When the recoil ejection of SiHCl2 from the surface of H-terminated Si(110) (one H per surface Si) after addition of 1.6 HCl per nm² (1.25 nm² cell, 0 K, one simulation of a 4.212 eV kick along the outward normal to the whole SiHCl2 unit, which is anchored by 1 Si-Si bond and whose Si sits 1.09 Å below the top atom) is calculated with r2SCAN molecular dynamics, the peak restoring force on the SiHCl2 group is 2.02 eV/Å, the SiHCl2 height relative to its initial position at maximum force is 0.950 Å, the polar angle of the SiHCl2 flight direction upon escape from the surface is 15 deg, the translational kinetic energy of SiHCl2 parallel to the surface at the moment of escape is 0.01 eV, the internal kinetic energy of SiHCl2 at the moment of escape is 0.07 eV and the kinetic energy in the slab upon escape of the SiHCl2 species is 0.63 eV.